Computed values

Task: estimate the transition-state theory on PBE0-D3(BJ) result for the gas-phase reaction B(vinyl)Cl2 → BHCl2 + C2H2 (remark: not checked against measurements).
Answer: base-10 logarithm of the high-pressure limiting rate constant (in s⁻¹) at 200 °C -14.6, base-10 logarithm of the high-pressure limiting rate constant (in s⁻¹) at 300 °C -9.7 and base-10 logarithm of the high-pressure limiting rate constant (in s⁻¹) at 400 °C -6.2

Task: estimate the transition-state theory on PBE0-D3(BJ) result for the gas-phase reaction InH2Et → InH + C2H6 (remark: not checked against measurements).
Answer: base-10 logarithm of the high-pressure limiting rate constant (in s⁻¹) at 200 °C -11.3, base-10 logarithm of the high-pressure limiting rate constant (in s⁻¹) at 300 °C -7.0 and base-10 logarithm of the high-pressure limiting rate constant (in s⁻¹) at 400 °C -3.9